DFT-PBEsol gives Fe₂Pb intermetallic (space group P3̄m1, #164) a density of states N(E) averaged over approximately EF ± 0.2 eV of 0.957 states/eV per atom, an electron spin polarization in an energy window around EF of -57.47 % and a largest local magnetic moment (spin contribution) of 2.728 μ_B.

DFT (LDA) predicts that calcium magnesium cobalt silicide (CaMgCo₂Si₂) (space group P3̄m1, #164) has a density of states N(E) averaged over approximately EF ± 0.2 eV of 0.726 states/eV per atom and a largest local magnetic moment (spin contribution) of 0.000 μ_B.

DFT-r2SCAN predicts that ZrIrCo₄ intermetallic (space group F4̄3m, #216) (+1.5% uniaxial strain along [001]) has a density of states N(E) averaged over approximately EF ± 0.2 eV of 0.839 states/eV per atom, an electron spin polarization in an energy window around EF of -44.89 %, a largest local magnetic moment (spin contribution) of 1.873 μ_B, an orbital magnetic moment of the most magnetic element of 0.069 μ_B, a strain energy per atom of 1.986 meV/atom and a uniaxial stress σ (positive in tension) of 3.032 GPa.

MS-PBEl predicts that Sr2IrPtGa4 (space group Amm2) (+1.5% biaxial strain in the (001) plane) has a density of states N(E) averaged over approximately EF ± 0.2 eV of 0.413 states/eV per atom.

DFT (LDA) gives V₃Al intermetallic (space group Cmcm, #63) (remark: doubtful: the average over energy may be far from the value at the Fermi level itself, and can even change the other way) a density of states N(E) averaged over approximately EF ± 0.2 eV of 0.771 states/eV per atom.

DFT-r2SCAN predicts that Rh₅Pt₄ intermetallic (space group I4/mmm, #139) has a density of states N(E) averaged over approximately EF ± 0.2 eV of 1.684 states/eV per atom.

PBEsol+D3(BJ) predicts that Bi-I (-0.75% uniaxial strain along [11-20]) (remark: doubtful: the k-mesh, or the interpolation on it, may be too coarse) has a density of states N(E) averaged over approximately EF ± 0.2 eV of 0.111 states/eV per atom.

mBEEF predicts that Zr5MoSi4 (space group P4/m) has a density of states N(E) averaged over approximately EF ± 0.2 eV of 0.467 states/eV per atom.

DFT-HSE06 gives IrCoRhAl₄ intermetallic (space group Amm2, #38) (+2% biaxial strain in the (001) plane) a density of states N(E) averaged over approximately EF ± 0.2 eV of 0.300 states/eV per atom, a strain energy per atom of 12.02 meV/atom and a mean in-plane stress (negative in compression) of 6.417 GPa.

LAK gives HfPdSb (space group P-62m) (+1% biaxial strain in the (0001) plane) a density of states N(E) averaged over approximately EF ± 0.2 eV of 0.730 states/eV per atom.

DFT-PBEsol predicts that lanthanum cadmium oxide (La₃CdO) (space group Pm3̄m, #221) has a density of states N(E) averaged over approximately EF ± 0.2 eV of 0.706 states/eV per atom.

DFT-r2SCAN gives InAlNAs (space group R3m) a density of states N(E) averaged over approximately EF ± 0.2 eV of 0.081 states/eV per atom.

AM05 gives CaHf2Pt3 (space group P4/mmm) a density of states N(E) averaged over approximately EF ± 0.2 eV of 0.591 states/eV per atom.

DFT-PBEsol predicts that rock-salt ThN (space group Fm3̄m, #225) has a density of states N(E) averaged over approximately EF ± 0.2 eV of 0.472 states/eV per atom, an average band velocity magnitude at EF of 7.289 10⁵ m/s, a polycrystalline shear modulus in the Voigt-Reuss-Hill approximation of 91.67 GPa, a VRH Young's modulus of 237.4 GPa, a C11 of 364.7 GPa and a C12 of 106.8 GPa.

DFT-r2SCAN gives La6C2BiSb (space group Fm-3m) a density of states N(E) averaged over approximately EF ± 0.2 eV of 0.715 states/eV per atom, a polycrystalline shear modulus in the Voigt-Reuss-Hill approximation of 40.30 GPa, a VRH Young's modulus of 100.4 GPa, a C11 of 134.5 GPa, a C12 of 31.57 GPa and a C44 of 34.20 GPa.

r2SCAN+SOC predicts that RhPt₈ intermetallic (space group I4/mmm, #139) (-1.5% uniaxial strain along [001]) has a density of states N(E) averaged over approximately EF ± 0.2 eV of 1.638 states/eV per atom, a strain energy per atom of 1.501 meV/atom and a uniaxial stress σ (positive in tension) of -2.239 GPa.

DFT-r2SCAN predicts that HgLi2AcBi2 (space group P-3m1) has a density of states N(E) averaged over approximately EF ± 0.2 eV of 0.383 states/eV per atom.

DFT-PBEsol predicts that FeAlPb intermetallic (space group I4mm, #107) (remark: doubtful: two programs disagree under PBEsol) has a density of states N(E) averaged over approximately EF ± 0.2 eV of 1.000 states/eV per atom, an average band velocity magnitude at EF of 2.521 10⁵ m/s, an electron spin polarization in an energy window around EF of -32.90 %, a polycrystalline shear modulus in the Voigt-Reuss-Hill approximation of 21.45 GPa, a VRH Young's modulus of 53.03 GPa and a C11 of 88.01 GPa.

DFT-r2SCAN predicts that scandium nickel boride (Sc₂Ni₆B) (space group Fm3̄m, #225) (+0.8% uniaxial strain along [110]) has a density of states N(E) averaged over approximately EF ± 0.2 eV of 0.662 states/eV per atom, a strain energy per atom of -0.379 meV/atom and a uniaxial stress σ (positive in tension) of -0.342 GPa.

HISS predicts that YMnFeGe2 (space group I-4m2) (-0.75% biaxial strain in the (001) plane) has a density of states N(E) averaged over approximately EF ± 0.2 eV of 0.333 states/eV per atom, an electron spin polarization in an energy window around EF of -21.16 % and a largest local magnetic moment (spin contribution) of 3.766 μ_B.

DFT-r2SCAN gives Au4CoGa (space group Cmmm) a density of states N(E) averaged over approximately EF ± 0.2 eV of 0.318 states/eV per atom, an electron spin polarization in an energy window around EF of -5.44 %, a polycrystalline shear modulus in the Voigt-Reuss-Hill approximation of 22.83 GPa, a VRH Young's modulus of 65.02 GPa, a largest local magnetic moment (spin contribution) of 1.959 μ_B and a Poisson's ratio (Hill) of 0.424.

DFT (LDA) predicts that barium niobium oxide (Ba₂NbO₄) (space group I4/mmm, #139) has a density of states N(E) averaged over approximately EF ± 0.2 eV of 0.358 states/eV per atom.

r2SCAN-L predicts that Ti₄NiRh intermetallic (space group P4/mmm, #123) (-1% biaxial strain in the (001) plane) (remark: doubtful: the average over energy may be far from the value at the Fermi level itself, and can even change the other way) has a density of states N(E) averaged over approximately EF ± 0.2 eV of 0.692 states/eV per atom.

DFT-HSE06 gives tin antimonide (SnSb₃) (space group R3̄m, #166) a density of states N(E) averaged over approximately EF ± 0.2 eV of 0.240 states/eV per atom.

DFT (LDA) predicts that face-centered cubic Rh (+1% biaxial strain in the (110) plane) has a density of states N(E) averaged over approximately EF ± 0.2 eV of 1.361 states/eV per atom and an average band velocity magnitude at EF of 5.922 10⁵ m/s.

DFT-PBEsol gives Cd4Bi2O (space group I4/mmm) a density of states N(E) averaged over approximately EF ± 0.2 eV of 0.325 states/eV per atom.

rSCAN predicts that RuNi₃Co₂ intermetallic (space group P3m1, #156) has a density of states N(E) averaged over approximately EF ± 0.2 eV of 1.142 states/eV per atom, an electron spin polarization in an energy window around EF of -53.34 % and a largest local magnetic moment (spin contribution) of 2.054 μ_B.

TPSS predicts that hcp Mg (space group P63/mmc) (+2% biaxial strain in the (0001) plane) (remark: doubtful) has a density of states N(E) averaged over approximately EF ± 0.2 eV of 0.391 states/eV per atom.

DFT (LDA) predicts that Hf₂Mn₃Ir intermetallic (space group R3̄m, #166) (spins up-up-down) has a density of states N(E) averaged over approximately EF ± 0.2 eV of 1.274 states/eV per atom, an electron spin polarization in an energy window around EF of -1.08 % and a largest local magnetic moment (spin contribution) of 0.806 μ_B.

AM05 predicts that W3As4 (space group I4/mmm) has a density of states N(E) averaged over approximately EF ± 0.2 eV of 0.545 states/eV per atom.

rev-vdW-DF2 predicts that aluminum gallium telluride (AlGaTe₂) (space group P4/nmm, #129) (-0.5% biaxial strain in the (001) plane) (remark: doubtful: the k-mesh, or the interpolation on it, may be too coarse) has a density of states N(E) averaged over approximately EF ± 0.2 eV of 0.435 states/eV per atom.

r2SCAN+SOC gives Cr3Si-type Nb₃Al (-1.5% uniaxial strain along [001]) a density of states N(E) averaged over approximately EF ± 0.2 eV of 1.369 states/eV per atom, a strain energy per atom of 0.513 meV/atom and a uniaxial stress σ (positive in tension) of -1.971 GPa.